First-principles data

| Compound | Space group | System | Theory | Remark | Result |
|---|---|---|---|---|---|
| cubic AsRhZr | F-43m, cubic | - | PBEsol | - | second-order elastic constant C44 73.91 GPa; Poisson's ratio (Voigt–Reuss–Hill average) 0.329; longitudinal acoustic velocity (polycrystalline average) 5.508 km/s; aggregate shear-wave velocity VS 2.783 km/s; Debye temperature ΘD from the average sound velocity 352.6 K |
| tetragonal ordered Cs0.5K0.5HI2 | I422, tetragonal | at a pressure of 1 GPa | LDA | - | minimum optical phonon frequency ω_min at the Γ point (imaginary modes negative) 12.74 1/cm |
| rhombohedral AlAuY4Zn2 | R-3m, rhombohedral | - | rVV10 | - | theoretical E_gap 0.00 eV |
| K2ThBr6 | P-31m | - | LAK | doubtful: it includes the strain energy of another functional's geometry | ΔEf -2.18 eV per atom |
| tetragonal AgC2K | P4/mmm, tetragonal | (110) in-plane biaxial strain of -1.5% | PBEsol | - | theoretical minimum direct band gap 2.387 eV |
| orthorhombic LaO4Sb | Cmmm, orthorhombic | - | PET-OMAD-S (machine-learned potential) | - | incompressibility 135 GPa |
| orthorhombic ordered Cd0.25Mg0.75S | Pmm2, orthorhombic | - | HSE12 | - | theoretical E_gap 3.98 eV |
| rhombohedral AuNiTe2 | R-3m, rhombohedral | at the lattice parameters of AgNiTe2 | PBEsol | - | theoretical E_gap 0.00 eV |
| monoclinic MoSi4TiW2 | Pm, monoclinic | - | HSE06 | doubtful: it includes the strain energy of another functional's geometry | ΔEf -0.31 eV per atom |
| NbPd | P4/mmm | - | r²SCAN | - | second-order elastic constant C13 146.8 GPa; second-order elastic constant C33 333.9 GPa; second-order elastic constant C44 115.8 GPa; Poisson's ratio (Voigt–Reuss–Hill average) 0.338; longitudinal acoustic velocity (polycrystalline average) 5.460 km/s; aggregate shear-wave velocity VS 2.700 km/s |
| tetragonal Ni2Si2Zr | I4/mmm, tetragonal | -0.75% uniaxial deformation along [001] | PBEsol+DMFT | - | maximum long-time d-shell magnetic moment in the paramagnetic phase 0.052 μB; highest instantaneous on-site magnetic moment of the d electrons 0.965 μB; quasiparticle mass enhancement 1.139 |
| tetragonal CaGa3Zn | I-4m2, tetragonal | - | PBEsol | without LO-TO splitting | top zone-centre optical mode 248 1/cm |